{"compound": "Ru(CO)4(ads) → Ru(CO)3(ads) + CO(ads) on the Al-terminated (100) surface of RuAl at a CO precoverage of 7.4 nm⁻²", "system": "surface cell area 1.07 nm²", "method": "harmonic transition-state theory on RPBE//rev-vdW-DF2", "remark": "an adsorbed state may be short-lived; may be too fast, as any rise to the separated fragments isn't counted", "log10 of the forward rate constant in s⁻¹ (200 °C)": 10.8, "log10 of the forward rate constant in s⁻¹ (300 °C)": 11.1, "log10 of the forward rate constant in s⁻¹ (400 °C)": 11.4}
{"compound": "4H-silicon carbide", "system": "magnesium atom occupying a silicon lattice site paired with a magnesium atom occupying a silicon lattice site, 4H polytype, charge 0, spin 2, on the hexagonal site of Si and the quasi-cubic site of Si, about C1 symmetry, nucleus: Mg with 4 C at 2.05 to 2.15 Å, part of the defect, 2.09 Å from the atom with the most spin", "method": "hybrid DFT (HSE06)", "remark": "a state with opposed spins is lower; the ground state is unsure; the isotropic part lacks core polarization", "isotropic ²⁵Mg hyperfine coupling a [MHz]": 3.10, "axial ²⁵Mg hyperfine coupling b (A∥ = a + 2b) [MHz]": -0.69}